compound & space group & system & method & density of states within about 0.4 eV of the Fermi level [states/eV per atom] \\
\hline
Ta₂NbTiSi₈ & C222 & (2,2) superlattice & PBE & 0.320 \\